Computed values

compound; case; method; remark; quadrupole coupling C_Q of ¹⁷O [MHz]
melt-quenched amorphous InGaZnO4 (quench rate 3 K/ps); "O atom (bonded to 1 In, 1 Ga and 1 Zn; 3.79 Å from the defect) at an O vacancy holding two H (charge +2; as one H on metal and a hydroxyl; the missing O was bonded to 1 In, 1 Ga and 1 Zn; nearest metals In at 2.0 Å, Ga at 2.0 Å, Zn at 2.5 Å, Zn at 2.9 Å and Ga at 2.9 Å)"; LAK on r2SCAN geometries; "such values missed their lab check; a learned potential made the glass"; 3.17